Simulation summary

| compound | space group | system | theory | remark | result |
|---|---|---|---|---|---|
| indium phosphide (InP) | - | substitutional Ru impurity at the In site, lowest formation energy configuration for each q | DD-r2SCAN | - | lowest principal elastic dipole moment at charge 0 (positive sign: defect expands the lattice) -9.7 eV; median of the three elastic dipole tensor eigenvalues for the defect with charge 0 (positive when the crystal tends to expand) -9.2 eV; elastic dipole tensor, max. principal value (q = 0, > 0 for expansion) -3.7 eV |
| gold (Au) | - | substitutional S | RPBE | the same calculation in PBEsol missed its lab check | lowest principal elastic dipole moment (positive sign: defect expands the lattice) 2.4 eV; intermediate eigenvalue of the elastic dipole tensor (positive for lattice expansion) 2.5 eV; largest principal value of the elastic dipole tensor (positive for lattice expansion) 2.5 eV |
| monoclinic hafnia | P2<sub>1</sub>/c | substitutional Ca impurity at the Hf site complexed with a missing O atom, lowest formation energy configuration for each q | DFT-HSE06 | not checked against measurements | lowest principal value of the elastic dipole tensor for q = -2, E<sub>F</sub> = E<sub>VBM</sub> (positive = expansive) 2.5 eV; median eigenvalue of P<sub>ij</sub> for q = -2 and E<sub>F</sub> = E<sub>v</sub> (positive = lattice expansion) 6.4 eV; largest principal value of the elastic dipole tensor in charge state -2 with the Fermi level at the VBM (positive for lattice expansion) 15.6 eV |
| germanium (Ge) | - | substitutional Sb complexed with the H interstitial, lowest formation energy configuration for each q | DFT-HSE06 | - | lowest principal elastic dipole moment at charge 0 (positive sign: defect expands the lattice) 5.7 eV; median of the three elastic dipole tensor eigenvalues for the defect with charge 0 (positive when the crystal tends to expand) 5.7 eV; elastic dipole tensor, max. principal value (q = 0, > 0 for expansion) 8.7 eV |
| silicon (Si) | - | substitutional B complexed with substitutional Bi, lowest formation energy configuration for each q | DD-r2SCAN | - | lowest principal elastic dipole moment at charge 0 (positive sign: defect expands the lattice) -1.6 eV; median of the three elastic dipole tensor eigenvalues for the defect with charge 0 (positive when the crystal tends to expand) -1.6 eV; elastic dipole tensor, max. principal value (q = 0, > 0 for expansion) 0.5 eV |
| α-Al2O3 | R-3c | C on Al's site next to La on Al's site, in its lowest form at each charge | DD-r2SCAN | not checked against measurements | lowest principal value of the elastic dipole tensor for q = +1, E<sub>F</sub> = E<sub>VBM</sub> (positive = expansive) 27.1 eV; median eigenvalue of P<sub>ij</sub> for q = +1 and E<sub>F</sub> = E<sub>v</sub> (positive = lattice expansion) 32.9 eV; largest principal value of the elastic dipole tensor in charge state +1 with the Fermi level at the VBM (positive for lattice expansion) 41.2 eV |
| gallium arsenide (GaAs) | - | As antisite on the Ga site complexed with a substitutional C impurity at the As site, lowest formation energy configuration for each q | DFT-r2SCAN | - | lowest principal elastic dipole moment at charge 0 (positive sign: defect expands the lattice) -9.1 eV; median of the three elastic dipole tensor eigenvalues for the defect with charge 0 (positive when the crystal tends to expand) -9.1 eV; elastic dipole tensor, max. principal value (q = 0, > 0 for expansion) -8.8 eV |
| quartz-type germania | - | substitutional P impurity at the Ge site complexed with a missing Ge atom, lowest formation energy configuration for each q | DD-r2SCAN | depends on the cell's size; not checked against measurements | lowest principal value of the elastic dipole tensor for q = -1, E<sub>F</sub> = E<sub>VBM</sub> (positive = expansive) -22.7 eV; median eigenvalue of P<sub>ij</sub> for q = -1 and E<sub>F</sub> = E<sub>v</sub> (positive = lattice expansion) -6.2 eV; largest principal value of the elastic dipole tensor in charge state -1 with the Fermi level at the VBM (positive for lattice expansion) 2.8 eV |
| wurtzite GaN | P63mc | B on Ga's site next to Sc on Ga's site, in its lowest form at each charge | DFT-r2SCAN | not checked against measurements | lowest principal elastic dipole moment at charge 0 (positive sign: defect expands the lattice) -10.9 eV; median of the three elastic dipole tensor eigenvalues for the defect with charge 0 (positive when the crystal tends to expand) -9.3 eV; elastic dipole tensor, max. principal value (q = 0, > 0 for expansion) -7.6 eV |
| α-quartz silica | P3<sub>2</sub>21 | substitutional C impurity at the O site complexed with a substitutional P impurity at the Si site, lowest formation energy configuration for each q | DD-r2SCAN | the supercell may bias an open shell's anisotropy; not checked against measurements | lowest principal elastic dipole moment at charge 0 (positive sign: defect expands the lattice) -2.5 eV; median of the three elastic dipole tensor eigenvalues for the defect with charge 0 (positive when the crystal tends to expand) -0.7 eV; elastic dipole tensor, max. principal value (q = 0, > 0 for expansion) 3.9 eV |
| baddeleyite (zirconium dioxide) | - | substitutional Al impurity at the Zr site complexed with a substitutional N impurity at the O site, lowest formation energy configuration for each q | DFT-HSE06 | the supercell may bias an open shell's anisotropy; not checked against measurements | lowest principal value of the elastic dipole tensor for q = +3, E<sub>F</sub> = E<sub>VBM</sub> (positive = expansive) -1.9 eV; median eigenvalue of P<sub>ij</sub> for q = +3 and E<sub>F</sub> = E<sub>v</sub> (positive = lattice expansion) 4.9 eV; largest principal value of the elastic dipole tensor in charge state +3 with the Fermi level at the VBM (positive for lattice expansion) 9.0 eV |
| β-silicon nitride | P6<sub>3</sub>/m | substitutional Ge impurity at the Si site complexed with a missing N atom, lowest formation energy configuration for each q | DD-r2SCAN | the supercell may bias an open shell's anisotropy; not checked against measurements | lowest principal elastic dipole moment at charge 0 (positive sign: defect expands the lattice) -6.5 eV; median of the three elastic dipole tensor eigenvalues for the defect with charge 0 (positive when the crystal tends to expand) 1.8 eV; elastic dipole tensor, max. principal value (q = 0, > 0 for expansion) 10.0 eV |
| magnesium oxide (MgO) | - | substitutional N impurity at the O site complexed with a substitutional N impurity at the O site, lowest formation energy configuration for each q | DFT-r2SCAN | the supercell may bias an open shell's anisotropy; not checked against measurements | lowest principal value of the elastic dipole tensor for q = +3, E<sub>F</sub> = E<sub>VBM</sub> (positive = expansive) 20.8 eV; median eigenvalue of P<sub>ij</sub> for q = +3 and E<sub>F</sub> = E<sub>v</sub> (positive = lattice expansion) 21.0 eV; largest principal value of the elastic dipole tensor in charge state +3 with the Fermi level at the VBM (positive for lattice expansion) 27.8 eV |
| wurtzite AlN | P63mc | S on N's site next to a vacancy of N, in its lowest form at each charge | DFT-HSE06 | not checked against measurements | lowest principal value of the elastic dipole tensor for q = -1, E<sub>F</sub> = E<sub>VBM</sub> (positive = expansive) 12.8 eV; median eigenvalue of P<sub>ij</sub> for q = -1 and E<sub>F</sub> = E<sub>v</sub> (positive = lattice expansion) 17.6 eV; largest principal value of the elastic dipole tensor in charge state -1 with the Fermi level at the VBM (positive for lattice expansion) 27.4 eV |
| cubic zinc sulphide | - | substitutional Ag impurity at the Zn site, lowest formation energy configuration for each q | DFT-r2SCAN | not checked against measurements | lowest principal elastic dipole moment at charge 0 (positive sign: defect expands the lattice) 0.9 eV; median of the three elastic dipole tensor eigenvalues for the defect with charge 0 (positive when the crystal tends to expand) 4.2 eV; elastic dipole tensor, max. principal value (q = 0, > 0 for expansion) 4.2 eV |
| 4H-silicon carbide | - | substitutional F impurity at the C site complexed with a substitutional Ga impurity at the Si site, lowest formation energy configuration for each q | DFT-r2SCAN | not checked against measurements | lowest principal value of the elastic dipole tensor for q = +2, E<sub>F</sub> = E<sub>VBM</sub> (positive = expansive) 6.3 eV; median eigenvalue of P<sub>ij</sub> for q = +2 and E<sub>F</sub> = E<sub>v</sub> (positive = lattice expansion) 12.3 eV; largest principal value of the elastic dipole tensor in charge state +2 with the Fermi level at the VBM (positive for lattice expansion) 12.7 eV |
| bixbyite In2O3 | Ia-3 | C on O's site next to Ga on In's site, in its lowest form at each charge | DFT-r2SCAN | not checked against measurements | lowest principal value of the elastic dipole tensor for q = +2, E<sub>F</sub> = E<sub>VBM</sub> (positive = expansive) 9.6 eV; median eigenvalue of P<sub>ij</sub> for q = +2 and E<sub>F</sub> = E<sub>v</sub> (positive = lattice expansion) 14.5 eV; largest principal value of the elastic dipole tensor in charge state +2 with the Fermi level at the VBM (positive for lattice expansion) 24.6 eV |
| bixbyite scandia | - | substitutional Mg impurity at the Sc site complexed with a substitutional Zr impurity at the Sc site, lowest formation energy configuration for each q | DFT-r2SCAN | the pair may not be bound; not checked against measurements | lowest principal value of the elastic dipole tensor for q = -2, E<sub>F</sub> = E<sub>VBM</sub> (positive = expansive) 4.2 eV; median eigenvalue of P<sub>ij</sub> for q = -2 and E<sub>F</sub> = E<sub>v</sub> (positive = lattice expansion) 6.7 eV; largest principal value of the elastic dipole tensor in charge state -2 with the Fermi level at the VBM (positive for lattice expansion) 7.7 eV |
| rock-salt ZrN | Fm-3m | Ge on Zr's site next to a vacancy of Zr, in the lowest form on its migration path | DFT-r2SCAN | a rival form or path lies close; not checked against measurements | lowest principal elastic dipole moment (positive sign: defect expands the lattice) -3.1 eV; intermediate eigenvalue of the elastic dipole tensor (positive for lattice expansion) -2.5 eV; largest principal value of the elastic dipole tensor (positive for lattice expansion) -2.5 eV |
| C | Fd-3m | Ge on C's site next to interstitial C, in its lowest form at each charge | DD-r2SCAN | the spin is unsure | lowest principal elastic dipole moment at charge 0 (positive sign: defect expands the lattice) 43.7 eV; median of the three elastic dipole tensor eigenvalues for the defect with charge 0 (positive when the crystal tends to expand) 48.6 eV; elastic dipole tensor, max. principal value (q = 0, > 0 for expansion) 95.2 eV |
| β-gallium(III) oxide | C2/m | substitutional Al impurity at the Ga site complexed with a substitutional Mg impurity at the Ga site, lowest formation energy configuration for each q | HSEsol | the supercell may bias an open shell's anisotropy; not checked against measurements | lowest principal value of the elastic dipole tensor for q = +1, E<sub>F</sub> = E<sub>VBM</sub> (positive = expansive) -0.5 eV; median eigenvalue of P<sub>ij</sub> for q = +1 and E<sub>F</sub> = E<sub>v</sub> (positive = lattice expansion) 2.8 eV; largest principal value of the elastic dipole tensor in charge state +1 with the Fermi level at the VBM (positive for lattice expansion) 4.3 eV |
| bromellite (beryllium oxide) | - | substitutional B impurity at the Be site complexed with the H interstitial, lowest formation energy configuration for each q | DFT-HSE06 | not checked against measurements | lowest principal value of the elastic dipole tensor for q = -2, E<sub>F</sub> = E<sub>VBM</sub> (positive = expansive) 7.3 eV; median eigenvalue of P<sub>ij</sub> for q = -2 and E<sub>F</sub> = E<sub>v</sub> (positive = lattice expansion) 26.2 eV; largest principal value of the elastic dipole tensor in charge state -2 with the Fermi level at the VBM (positive for lattice expansion) 34.3 eV |
| hafnon (hafnium silicate) | - | Si antisite on the Hf site complexed with a missing O atom, lowest formation energy configuration for each q | DFT-HSE06 | not checked against measurements | lowest principal value of the elastic dipole tensor for q = +2, E<sub>F</sub> = E<sub>VBM</sub> (positive = expansive) -29.7 eV; median eigenvalue of P<sub>ij</sub> for q = +2 and E<sub>F</sub> = E<sub>v</sub> (positive = lattice expansion) -8.2 eV; largest principal value of the elastic dipole tensor in charge state +2 with the Fermi level at the VBM (positive for lattice expansion) 0.7 eV |